- cubic Mo (Im3̄m), substitutional-interstitial Ti-N pair (Ti on the Mo site), 108-site supercell, 1.89 Å apart, sharing 4 host neighbours, N beside 5 Mo: DFT-r2SCAN shortest N-Mo distance 1.94 Å